Simulation summary

According to r2SCAN+D3(BJ), Cl substituting for Te in Nb2Se3Te in P-6m2 (1 in 6) has a lattice constant a of 3.485 Å, a lattice constant c of 26.42 Å, a mean distance from the doped site to its 3 nearest neighbours of 2.527 Å and a change in volume per atom of -0.824 %.
At the LDA level, TiMoN (110) in I41md (7.4 Å film) shows a work function of 3.8 eV.